Within DFT-r2SCAN, an O vacancy with added F near the interface of amorphous Al2O3 on β-Ga2O3(-201) (5.0 Å into the amorphous Al2O3 from interface 1) (remark: one site in one model; shallow levels aren't counted) is found to have a stable charge across the gap of β-Ga2O3 of 1 e.